* amorphous phase of InGaZnO₄ (270 K/ps quench), H atom (neighbours Ga at 1.61 Å (which has 3 O), Zn at 2.02 Å (3 O); nearest O at 2.62 and 2.65 Å) at an O vacancy holding two H (charge 0; as two H on metals; the missing O was bonded to 2 Ga and 1 Zn; nearest metals Zn at 1.8 Å, Ga at 2.0 Å, Ga at 2.2 Å, In at 3.6 Å and Zn at 3.7 Å): r²SCAN (remark: such values missed their lab check, which had only other elements; a learned potential made the glass; includes a lasting rearrangement of the glass) quadrupolar coupling C_Q(²H) 0.073 MHz, EFG asymmetry parameter η 0.07